DFT results

According to PBE0-D3(BJ) on r²SCAN+rVV10 geometries, the reaction Si-O + CH3OH → Si-OCH3 + H-O of one molecule with one Si-O bond in borophosphosilicate glass with three B and two P to 14 Si (modelled as Si28B6P4O75) (at one 1.66 Å bond picked for a low transition state, with the attacked Si bonded to 4 O, and the leaving O to 1 P and 1 Si at an angle of 123° to the bond) (remark: the glass is a bond-switching model; a higher saddle may lie on the way) has a calculated Γ-point band gap of the cell at the transition state of 7.58 eV.
At the PBE0-D3(BJ) on r²SCAN+rVV10 geometries level, the reaction La-O + H2 → La-H + H-O of one molecule with one La-O bond in amorphous LaAlO3 (at one 2.22 Å bond picked for a low product, with the attacked La bonded to 6 O, and the leaving O to 3 La at angles of 118° and 127° to the bond) (remark: a learned potential made the glass; the attacked bond doesn't fully break) shows a calculated Γ-point band gap of the cell at the transition state of 5.97 eV and a calculated band gap E_g of the simulation cell (Γ point, product) of 5.40 eV.
At the PBE0-D3(BJ) on r²SCAN+rVV10 geometries level, the reaction Ta-N + CH3OH → Ta-OCH3 + H-N of one molecule with one Ta-N bond in a-Ta3N5 (at one 2.2 Å bond picked as typical, with the attacked Ta bonded to 6 N, and the leaving N to 4 Ta at angles of 97°, 112° and 122° to the bond) (remark: a learned potential made the glass; the molecule splits at another bond first) shows a calculated band gap E_g of the simulation cell (Γ point, product) of 2.69 eV.
At the PBE0-D3(BJ) on r²SCAN+rVV10 geometries level, the reaction Nb-O + HF → Nb-F + H-O of one molecule with one Nb-O bond in a-Nb2O5 (at one 1.9 Å bond picked as typical, with the attacked Nb bonded to 6 O, and the leaving O to 3 Nb at angles of 106° and 131° to the bond) (remark: a learned potential made the glass; the attacked bond doesn't fully break) shows a calculated Γ-point band gap of the cell at the transition state of 4.90 eV and a calculated band gap E_g of the simulation cell (Γ point, product) of 4.91 eV.
At the PBE0-D3(BJ) on r²SCAN+rVV10 geometries level, the reaction Si-O + H2 → Si-H + H-O of one molecule with one Si-O bond in a-Al2SiO5 (at one 1.62 Å bond picked as typical, with the attacked Si bonded to 5 O, and the leaving O to 1 Si and 2 Al at angles of 93° and 132° to the bond) (remark: a learned potential made the glass; the attacked bond doesn't fully break) shows a calculated Γ-point band gap of the cell at the transition state of 6.19 eV and a calculated band gap E_g of the simulation cell (Γ point, product) of 5.96 eV.
At the PBE0-D3(BJ) on r²SCAN+rVV10 geometries level, the reaction Si-O + HBr → Si-Br + H-O of one molecule with one Si-O bond in a-Hf2Si2O5N2 (at one 1.64 Å bond picked for a low transition state, with the attacked Si bonded to 4 O, and the leaving O to 2 Si at an angle of 135° to the bond) (remark: a learned potential made the glass) shows a calculated band gap at Γ of the host cell before the molecule is added of 4.85 eV.
According to PBE0-D3(BJ) on r²SCAN+rVV10 geometries, the reaction Se-Se + H2 → Se-H + H-Se of one molecule with one Se-Se bond in amorphous GeSe2 (at one 2.35 Å bond picked as typical, with the attacked Se bonded to 1 Se and 1 Ge, and the leaving Se to 1 Se and 1 Ge at an angle of 94° to the bond) (remark: a learned potential made the glass) has a calculated band gap at Γ of the host cell before the molecule is added of 2.59 eV, a calculated Γ-point electronic gap of the cell in the initial state (molecule in place, not yet reacted) of 2.60 eV, a calculated Γ-point band gap of the cell at the transition state of 1.64 eV and a calculated band gap E_g of the simulation cell (Γ point, product) of 2.57 eV.
At the PBE0-D3(BJ) on r²SCAN+rVV10 geometries level, the reaction Ta-O + CH3OH → Ta-OCH3 + H-O of one molecule with one Ta-O bond in a-Ta2O5 (at one 1.84 Å bond picked as typical, with the attacked Ta bonded to 6 O, and the leaving O to 2 Ta at an angle of 145° to the bond) (remark: a learned potential made the glass) shows a calculated band gap at Γ of the host cell before the molecule is added of 5.52 eV and a calculated Γ-point electronic gap of the cell in the initial state (molecule in place, not yet reacted) of 5.37 eV.
According to r²SCAN+rVV10, the reaction Ge-Se + HCl → Ge-Cl + H-Se of one molecule with one Ge-Se bond in a-GeSe (at one 2.48 Å bond picked for a low product, with the attacked Ge bonded to 2 Se and 2 Ge, and the leaving Se to 2 Ge at an angle of 86° to the bond) (remark: a learned potential made the glass; the molecule splits at another bond first) has a calculated band gap E_g of the simulation cell (Γ point, product) of 0.95 eV.
At the PBE0-D3(BJ) on r²SCAN+rVV10 geometries level, the reaction Hf-O + H2S → Hf-SH + H-O of one molecule with one Hf-O bond in amorphous HfO2 (at one 2.08 Å bond picked for a low transition state and for a low product, with the attacked Hf bonded to 6 O, and the leaving O to 3 Hf at angles of 106° and 147° to the bond) (remark: a learned potential made the glass; the attacked bond doesn't fully break) shows a calculated band gap E_g of the simulation cell (Γ point, product) of 5.89 eV.
According to PBE0-D3(BJ) on r²SCAN+rVV10 geometries, the reaction B-N + HBr → B-Br + H-N of one molecule with one B-N bond in amorphous SiBCN with 8 at.% H (Si28B24N54C8H10 model) (at one 1.44 Å bond picked as typical, with the attacked B bonded to 2 N and 1 C, and the leaving N to 1 H and 2 B at angles of 104° and 114° to the bond) (remark: the glass is a bond-switching model; this glass's gap and easiest reactions may be those of defects) has a calculated band gap at Γ of the host cell before the molecule is added of 4.09 eV.
According to PBE0-D3(BJ) on r²SCAN+rVV10 geometries, the reaction La-O + HCl → La-Cl + H-O of one molecule with one La-O bond in a-La2Si2O7 (at one 2.51 Å bond picked as typical, with the attacked La bonded to 7 O, and the leaving O to 1 Si and 2 La at angles of 97° and 136° to the bond) (remark: a learned potential made the glass) has a calculated band gap at Γ of the host cell before the molecule is added of 6.96 eV.